Relaxed structures from a DFT study of In on Ge's site next to interstitial Li in Ge (Fd-3m); at the measured lattice

They can include metastable forms, forms that only their symmetry keeps from distorting, and reference structures, such as a clean host or a free molecule. Many lattices were held, and may come from another functional. Learned potentials proposed many of the starting structures, and made any amorphous part.

A supercell with the defect (63 Ge, 1 In and 1 Li atoms), relaxed in r2SCAN:
65
Lattice="-11.3141 0.0001 0 -0.0001 11.3155 0 0 0 -11.3156" pbc="T T T"
Ge -4.968 0.71 -10.603
Li -2.096 0.688 -10.634
Ge -10.566 0.753 -10.556
Ge -7.77 3.547 -10.615
Ge -2.121 3.563 -10.609
Ge -10.612 6.381 -10.611
Ge -4.955 6.362 -10.615
Ge -7.789 9.202 -10.611
Ge -2.171 9.158 -10.56
Ge -6.372 2.133 -9.186
Ge -9.188 4.964 -9.207
Ge -3.543 4.963 -9.187
Ge -6.376 7.774 -9.206
Ge -0.724 7.778 -9.181
Ge -9.18 10.628 -9.175
Ge -0.655 2.185 -9.136
Ge -3.602 10.548 -9.127
Ge -7.769 0.702 -7.765
Ge -2.127 0.71 -7.762
Ge -4.952 3.54 -7.777
Ge -7.782 6.366 -7.778
Ge -2.115 6.362 -7.776
Ge -10.606 9.193 -7.785
Ge -10.575 3.577 -7.737
Ge -4.996 9.156 -7.734
Ge -9.19 2.111 -6.35
Ge -3.543 2.132 -6.357
Ge -6.366 4.952 -6.363
Ge -0.718 4.953 -6.37
Ge -9.193 7.782 -6.367
Ge -3.524 7.774 -6.354
Ge -6.367 10.61 -6.362
Ge -0.701 10.604 -6.365
Ge -4.965 0.702 -4.96
Ge -2.115 3.546 -4.959
Ge -10.605 6.334 -4.978
Ge -7.762 9.195 -4.968
Ge -10.619 0.704 -4.937
Ge -7.782 3.533 -4.947
Ge -4.951 6.366 -4.948
Ge -2.12 9.202 -4.941
Ge -0.69 7.738 -3.584
Ge -9.161 10.601 -3.568
Ge -6.379 2.111 -3.539
Ge -0.726 2.137 -3.541
Ge -9.194 4.943 -3.535
Ge -3.522 4.964 -3.541
Ge -6.363 7.782 -3.536
Ge -3.555 10.627 -3.549
Ge -2.174 0.753 -2.163
Ge -4.993 3.577 -2.154
Ge -10.48 9.056 -2.249
Ge -7.793 0.704 -2.11
Ge -10.609 3.527 -2.12
Ge -7.752 6.334 -2.124
Ge -2.119 6.38 -2.117
Ge -4.945 9.193 -2.123
Ge -3.594 2.185 -0.759
In -0.604 10.509 -0.81
Ge -9.187 2.137 -0.688
Ge -6.359 4.953 -0.697
Ge -0.697 4.961 -0.717
Ge -9.144 7.738 -0.724
Ge -3.549 7.777 -0.69
Ge -6.364 10.604 -0.714

A supercell with the defect (63 Ge, 1 In and 1 Li atoms), relaxed in HSE06:
65
Lattice="-11.3141 0.0001 0 -0.0001 11.3155 0 0 0 -11.3156" pbc="T T T"
Ge -4.967 0.708 -10.605
Li -2.125 0.744 -10.621
Ge -7.768 3.543 -10.616
Ge -2.12 3.564 -10.61
Ge -10.611 6.377 -10.612
Ge -4.953 6.361 -10.615
Ge -7.788 9.199 -10.611
Ge -2.171 9.16 -10.559
Ge -10.564 0.759 -10.548
Ge -6.37 2.129 -9.188
Ge -9.186 4.961 -9.209
Ge -3.542 4.961 -9.187
Ge -6.374 7.773 -9.207
Ge -0.723 7.776 -9.184
Ge -9.179 10.625 -9.175
Ge -0.651 2.19 -9.13
Ge -3.6 10.547 -9.128
Ge -7.769 0.699 -7.766
Ge -2.124 0.707 -7.763
Ge -4.95 3.535 -7.779
Ge -7.779 6.362 -7.78
Ge -2.115 6.362 -7.776
Ge -10.604 9.188 -7.786
Ge -10.573 3.581 -7.732
Ge -4.997 9.156 -7.734
Ge -9.189 2.108 -6.352
Ge -3.54 2.128 -6.359
Ge -6.363 4.948 -6.365
Ge -0.717 4.956 -6.366
Ge -9.19 7.777 -6.368
Ge -3.523 7.774 -6.355
Ge -6.368 10.609 -6.361
Ge -0.698 10.6 -6.367
Ge -4.963 0.699 -4.96
Ge -2.113 3.543 -4.96
Ge -10.604 6.336 -4.973
Ge -4.949 6.362 -4.95
Ge -7.762 9.19 -4.967
Ge -10.617 0.698 -4.937
Ge -7.781 3.529 -4.949
Ge -2.119 9.199 -4.941
Ge -0.69 7.741 -3.58
Ge -9.162 10.596 -3.566
Ge -6.379 2.107 -3.541
Ge -0.724 2.134 -3.544
Ge -9.192 4.941 -3.536
Ge -3.52 4.961 -3.543
Ge -6.361 7.777 -3.538
Ge -3.553 10.625 -3.549
Ge -2.182 0.76 -2.163
Ge -5.001 3.583 -2.159
Ge -10.493 9.068 -2.237
Ge -7.792 0.698 -2.111
Ge -10.606 3.522 -2.122
Ge -7.757 6.337 -2.125
Ge -2.118 6.377 -2.117
Ge -4.943 9.188 -2.124
Ge -3.602 2.194 -0.765
In -0.615 10.53 -0.798
Ge -9.183 2.134 -0.69
Ge -6.364 4.958 -0.697
Ge -0.693 4.958 -0.721
Ge -9.15 7.742 -0.725
Ge -3.545 7.775 -0.691
Ge -6.361 10.6 -0.716

A supercell with the defect (63 Ge, 1 In and 1 Li atoms), relaxed in PBEsol:
65
Lattice="-11.3141 0.0001 0 -0.0001 11.3155 0 0 0 -11.3156" pbc="T T T"
Ge -4.965 0.71 -10.603
Li -2.096 0.699 -10.635
Ge -10.573 0.752 -10.554
Ge -7.771 3.546 -10.616
Ge -2.121 3.563 -10.609
Ge -10.614 6.381 -10.611
Ge -4.952 6.363 -10.616
Ge -7.788 9.204 -10.611
Ge -2.171 9.168 -10.56
Ge -6.372 2.132 -9.188
Ge -9.187 4.965 -9.21
Ge -3.542 4.964 -9.187
Ge -6.376 7.773 -9.209
Ge -0.725 7.782 -9.185
Ge -9.181 10.628 -9.176
Ge -0.654 2.191 -9.132
Ge -3.607 10.547 -9.122
Ge -7.769 0.701 -7.766
Ge -2.127 0.71 -7.765
Ge -4.951 3.538 -7.778
Ge -7.781 6.365 -7.778
Ge -2.114 6.364 -7.778
Ge -10.605 9.191 -7.786
Ge -10.57 3.58 -7.733
Ge -5 9.15 -7.73
Ge -3.541 2.132 -6.357
Ge -6.365 4.951 -6.364
Ge -0.719 4.954 -6.37
Ge -9.192 7.782 -6.366
Ge -3.521 7.773 -6.353
Ge -6.368 10.609 -6.361
Ge -0.699 10.604 -6.369
Ge -9.189 2.108 -6.349
Ge -4.964 0.7 -4.96
Ge -2.114 3.545 -4.958
Ge -10.605 6.332 -4.977
Ge -7.765 9.196 -4.965
Ge -10.621 0.702 -4.936
Ge -7.782 3.532 -4.948
Ge -4.952 6.365 -4.948
Ge -2.119 9.204 -4.941
Ge -0.692 7.736 -3.587
Ge -9.164 10.604 -3.564
Ge -6.38 2.108 -3.54
Ge -0.727 2.134 -3.539
Ge -9.194 4.942 -3.535
Ge -3.52 4.965 -3.542
Ge -6.363 7.781 -3.537
Ge -3.554 10.628 -3.548
Ge -2.176 0.751 -2.156
Ge -4.997 3.58 -2.159
Ge -10.481 9.051 -2.249
Ge -7.794 0.702 -2.107
Ge -10.609 3.523 -2.12
Ge -7.752 6.332 -2.125
Ge -2.119 6.381 -2.115
Ge -4.944 9.19 -2.125
Ge -3.597 2.191 -0.761
In -0.603 10.51 -0.812
Ge -9.189 2.135 -0.686
Ge -6.359 4.954 -0.696
Ge -0.695 4.96 -0.719
Ge -9.141 7.736 -0.722
Ge -3.545 7.781 -0.69
Ge -6.36 10.604 -0.715

A supercell with the defect (63 Ge, 1 In and 1 Li atoms), relaxed in RPBE:
65
Lattice="-11.3141 0.0001 0 -0.0001 11.3155 0 0 0 -11.3156" pbc="T T T"
Ge -4.965 0.712 -10.601
Li -2.086 0.691 -10.645
Ge -10.579 0.751 -10.554
Ge -7.772 3.547 -10.614
Ge -2.123 3.561 -10.607
Ge -10.617 6.383 -10.611
Ge -4.952 6.364 -10.616
Ge -7.79 9.207 -10.61
Ge -2.169 9.176 -10.562
Ge -6.373 2.133 -9.186
Ge -9.188 4.968 -9.21
Ge -3.544 4.964 -9.186
Ge -6.378 7.773 -9.21
Ge -0.727 7.785 -9.185
Ge -9.184 10.629 -9.175
Ge -0.657 2.191 -9.13
Ge -3.608 10.551 -9.122
Ge -7.77 0.702 -7.766
Ge -2.129 0.712 -7.765
Ge -4.952 3.539 -7.777
Ge -7.782 6.367 -7.777
Ge -2.114 6.364 -7.779
Ge -10.606 9.191 -7.785
Ge -10.567 3.58 -7.734
Ge -5 9.147 -7.73
Ge -3.543 2.133 -6.356
Ge -6.366 4.951 -6.363
Ge -0.72 4.95 -6.373
Ge -9.193 7.782 -6.364
Ge -3.52 7.774 -6.351
Ge -6.366 10.61 -6.363
Ge -0.701 10.605 -6.369
Ge -9.189 2.107 -6.347
Ge -4.964 0.702 -4.96
Ge -2.115 3.546 -4.957
Ge -10.605 6.328 -4.981
Ge -7.763 9.197 -4.967
Ge -10.625 0.704 -4.935
Ge -7.783 3.533 -4.947
Ge -4.953 6.366 -4.948
Ge -2.12 9.206 -4.94
Ge -0.696 7.731 -3.591
Ge -9.16 10.609 -3.568
Ge -6.382 2.107 -3.539
Ge -0.73 2.134 -3.537
Ge -9.195 4.942 -3.534
Ge -3.519 4.968 -3.541
Ge -6.365 7.782 -3.536
Ge -3.555 10.629 -3.545
Ge -10.463 9.035 -2.266
Ge -2.177 0.751 -2.15
Ge -4.996 3.58 -2.163
Ge -7.794 0.704 -2.104
Ge -10.609 3.523 -2.119
Ge -7.748 6.328 -2.125
Ge -2.12 6.382 -2.112
Ge -4.945 9.191 -2.124
Ge -3.599 2.192 -0.757
In -0.587 10.497 -0.828
Ge -9.192 2.135 -0.683
Ge -6.356 4.951 -0.695
Ge -0.697 4.958 -0.717
Ge -9.137 7.731 -0.718
Ge -3.545 7.784 -0.687
Ge -6.36 10.605 -0.713
